First-principles data

1. tetragonal SnMgO$_2$ (space group P4/nmm): PBE+D3 calculated direct gap E$_g$,dir 2.129 eV